First-principles data

1. Cu2AuPd2 (C2/m, no. 12), (001) surface plane, 4.3-Å-thick slab: HSE06 near-Fermi-level density of states (DOS, window half-width ≈ 0.2 eV) 0.328 states/eV per atom
2. ScCa2O3 (Immm, no. 71), (001) surface plane, 4.9-Å-thick slab: HSE06 near-Fermi-level density of states (DOS, window half-width ≈ 0.2 eV) 0.287 states/eV per atom
3. AlCo2Ru, (110) film, approx. thickness 8 Å, Pt instead of the outermost Al: PBEsol near-Fermi-level density of states (DOS, window half-width ≈ 0.2 eV) 1.210 states/eV per atom, spin polarisation of the electronic states near the Fermi level -26.82 %, maximum spin magnetic moment on a single atom 1.566 μ_B
4. TiZr2HfN2 (Amm2, no. 38), (010) surface plane, 15.2-Å-thick slab: r²SCAN near-Fermi-level density of states (DOS, window half-width ≈ 0.2 eV) 0.667 states/eV per atom
5. AlRu2W (Fm-3m, no. 225), (110) surface plane, 6.4-Å-thick slab: BLYP near-Fermi-level density of states (DOS, window half-width ≈ 0.2 eV) 0.595 states/eV per atom
6. Au4In3Sb3 (P3m1): r²SCAN near-Fermi-level density of states (DOS, window half-width ≈ 0.2 eV) 0.369 states/eV per atom
7. In5P4As (R-3m): r²SCAN (remark: doubtful) near-Fermi-level density of states (DOS, window half-width ≈ 0.2 eV) 0.404 states/eV per atom
8. MoV3 (Cmcm, no. 63), (010) surface plane, 4.2-Å-thick slab: PBEsol near-Fermi-level density of states (DOS, window half-width ≈ 0.2 eV) 1.666 states/eV per atom
9. InAg3 (Pmmn, no. 59), (001) surface plane, 10.2-Å-thick slab: PBEsol near-Fermi-level density of states (DOS, window half-width ≈ 0.2 eV) 0.299 states/eV per atom
10. AlGa2 (P4/mmm, no. 123): r²SCAN near-Fermi-level density of states (DOS, window half-width ≈ 0.2 eV) 0.384 states/eV per atom, avg. Fermi velocity vF 11.73 10⁵ m/s
11. Pt2NiCu9 (P-3m1), (0001) surface, 12.5 Å film: HSE06 near-Fermi-level density of states (DOS, window half-width ≈ 0.2 eV) 0.223 states/eV per atom
12. CaYO4 (Cm), (010) surface, 5.6 Å film: SOGGA near-Fermi-level density of states (DOS, window half-width ≈ 0.2 eV) 0.880 states/eV per atom
13. Ag3Zr2 (P4/nmm, no. 129), (100) surface plane, 7.0-Å-thick slab: mBEEF near-Fermi-level density of states (DOS, window half-width ≈ 0.2 eV) 0.913 states/eV per atom
14. CuRuYLa (F-43m, no. 216), (110) surface plane, 12.2-Å-thick slab: optB86b-vdW near-Fermi-level density of states (DOS, window half-width ≈ 0.2 eV) 0.661 states/eV per atom
15. In2AgSr (R-3m, no. 166), (11-20) surface plane, 7.0-Å-thick slab: optPBE-vdW near-Fermi-level density of states (DOS, window half-width ≈ 0.2 eV) 0.680 states/eV per atom
16. Pt5MoV4 (P4/mmm, no. 123), (110) surface plane, 3.8-Å-thick slab: r²SCAN near-Fermi-level density of states (DOS, window half-width ≈ 0.2 eV) 1.105 states/eV per atom